DFT results

In-Ga-Zn oxide (amorphous, 4:1:1 metal atomic ratio), In atom (bonded to 6 O; 3.64 Å from the defect) at an O vacancy holding one H (charge -1; as H on metal; the missing O was bonded to 3 In and 1 Zn; nearest metals In at 1.9 Å, Zn at 2.2 Å, In at 2.3 Å, In at 2.5 Å and Ga at 3.2 Å) by DFT (r2SCAN) (remark: such values missed their lab check, which had only other elements; a learned potential made the glass; it may ionize in a larger cell; metals trap two of the electrons, and in HSE06 such forms are almost never as stable as charge +1) → ¹¹⁵In C_Q 293 MHz, electric-field-gradient (EFG) asymmetry η 0.71
am-In₂O₃, In atom (bonded to 6 O at 2.02 to 2.49 Å), pristine structure from quench run 6 by LAK on r²SCAN geometries (remark: such values missed their lab check, which had only other elements; a learned potential made the glass) → ¹¹⁵In C_Q -302 MHz
amorphous In-Ga oxide (In:Ga = 2:1), In atom (with a share of the trapped electrons; neighbours O at 2.18, 2.20, 2.23 and 2.27 Å; nearest metal Ga at 2.64 Å; 2.55 Å from the defect) at interstitial H (charge -1; as a hydroxyl; nearest metals In at 2.6 Å, In at 2.8 Å, In at 2.8 Å, In at 2.8 Å and Ga at 2.8 Å) by HSE06 on r²SCAN geometries (remark: such values missed their lab check, which had only other elements; a learned potential made the glass; metals trap two of the electrons, and in HSE06 such forms are almost never as stable as charge +1; includes a lasting rearrangement of the glass) → ¹¹⁵In C_Q -218 MHz, electric-field-gradient (EFG) asymmetry η 0.57
amorphous In-Zn oxide (In:Zn = 5:1), In atom (bonded to 5 O at 2.05 to 2.34 Å), defect-free, quenched sample 4 by r²SCAN with semicore states (remark: such values missed their lab check, which had only other elements; a learned potential made the glass) → ¹¹⁵In C_Q -387 MHz
amorphous oxide of In and Zn in the atomic ratio 2:1, In atom (bonded to 6 O at 2.16 to 2.23 Å), pristine structure from quench run 5 by r²SCAN with semicore states (remark: such values missed their lab check, which had only other elements; a learned potential made the glass) → ¹¹⁵In C_Q -163 MHz
amorphous oxide of In and Ga in the atomic ratio 1:1, In atom (bonded to 6 O; 3.06 Å from the defect) at interstitial H (charge -1; as H on metal; nearest metals In at 1.8 Å, In at 2.1 Å, In at 3.1 Å, Ga at 3.3 Å and Ga at 3.3 Å) by DFT (r2SCAN) (remark: such values missed their lab check, which had only other elements; a learned potential made the glass; usually not the lowest form at this charge; includes a lasting rearrangement of the glass) → ¹¹⁵In C_Q -198 MHz, electric-field-gradient (EFG) asymmetry η 0.50
In-Ga-Zn oxide (amorphous, 3:2:1 metal atomic ratio), In atom (bonded to 6 O; 3.95 Å from the defect) at an O vacancy holding one H (charge +1; as H on metal; the missing O was bonded to 1 In, 1 Ga and 1 Zn; nearest metals Ga at 1.8 Å, Zn at 1.9 Å, In at 2.3 Å, Ga at 3.2 Å and Ga at 3.5 Å) by HSE06 on r²SCAN geometries (remark: such values missed their lab check, which had only other elements; a learned potential made the glass) → ¹¹⁵In C_Q -164 MHz
amorphous oxide of In and Ga in the atomic ratio 3:1, In atom (bonded to 6 O; 2.92 Å from the defect) at interstitial H (charge +1; as a hydroxyl; nearest metals In at 2.7 Å, In at 2.7 Å, In at 2.8 Å, In at 2.9 Å and In at 3.0 Å) by HSE06 on r²SCAN geometries (remark: such values missed their lab check, which had only other elements; a learned potential made the glass; includes a lasting rearrangement of the glass) → ¹¹⁵In C_Q 256 MHz